N2NbTi (space group No. 123) was studied in mBEEF, where its density of states within about 0.2 eV of the Fermi level equals 0.455 states/eV per atom and its mean Fermi velocity equals 8.043 10⁵ m/s. Within MS-B86bl, CoGaMn2 (space group No. 123) is found to have a density of states within about 0.2 eV of the Fermi level of 0.337 states/eV per atom, a mean Fermi velocity of 3.431 10⁵ m/s, a spin polarisation near the Fermi level of -15.59 % and a largest spin moment on one atom of 3.259 μB. C2Mo2Nb (space group No. 166) was studied in DFT (r2SCAN), where its density of states within about 0.2 eV of the Fermi level equals 0.496 states/eV per atom. Within hybrid DFT (HSE06), Zr4CuNi (space group I422) is found to have a density of states within about 0.2 eV of the Fermi level of 0.700 states/eV per atom, an elastic constant C11 of 140.8 GPa, an elastic constant C12 of 136.8 GPa, an elastic constant C13 of 92.83 GPa, an elastic constant C33 of 135.5 GPa and an elastic constant C44 of 14.80 GPa. LaNiAs2 (space group P4/nmm) (+2% biaxial strain in the (001) plane, other dimensions held) was studied in DFT (PBEsol), where its density of states within about 0.2 eV of the Fermi level equals 0.749 states/eV per atom, its energy relative to the unstrained cell equals 9.391 meV/atom and its mean in-plane stress, positive in tension equals 3.625 GPa. TiRuAl3 (space group P3m1) was studied in hybrid DFT (HSE06), where its density of states within about 0.2 eV of the Fermi level equals 0.306 states/eV per atom. Within DFT (LDA), Cu2ZnPbSe4 (space group I-42m) is found to have a density of states within about 0.2 eV of the Fermi level of 0.306 states/eV per atom. Within r2SCAN+SOC, Ag3Re5 (space group No. 35) is found to have a density of states within about 0.2 eV of the Fermi level of 0.736 states/eV per atom. Cr8Co (space group I4/mmm) (+1.5% biaxial strain in the (001) plane) was studied in DFT (r2SCAN) (remark: doubtful), where its density of states within about 0.2 eV of the Fermi level equals 0.776 states/eV per atom, its spin polarisation near the Fermi level equals 15.09 %, its largest spin moment on one atom equals 1.701 μB, its energy relative to the unstrained cell equals 6.714 meV/atom and its mean in-plane stress, positive in tension equals 6.289 GPa. HfSnTaTe6 (space group No. 156) (under uniaxial strain of +1.5% in the [1-100] direction) was studied in rev-vdW-DF2, where its density of states within about 0.2 eV of the Fermi level equals 0.594 states/eV per atom, its energy relative to the unstrained cell equals 0.986 meV/atom and its uniaxial stress, positive in tension equals 0.809 GPa. Within DFT (PBEsol), IrLuSi3 (space group No. 107) is found to have a density of states within about 0.2 eV of the Fermi level of 0.275 states/eV per atom. Within DFT (PBEsol), CuNiO6 (space group No. 148) (fixed NiCuF6 cell) is found to have a density of states within about 0.2 eV of the Fermi level of 1.260 states/eV per atom.